Simulation summary

With r²SCAN, we obtain for an SnS-type monolayer of PbSnSSe (Sn and Se above, Pb and S below) (relaxed from a polar start) (remark: not checked against measurements) an effective charge of a metal atom over its polar displacement of 4.6 e.
Calculations on an SnS-type monolayer of Ge2SSe (Ge and S above, Ge and Se below) (energy-minimized from a polar starting model) with r2SCAN+rVV10 (remark: not checked against measurements; another form is lower than the polar one) yield an effective charge of a metal atom over its polar displacement of 4.3 e.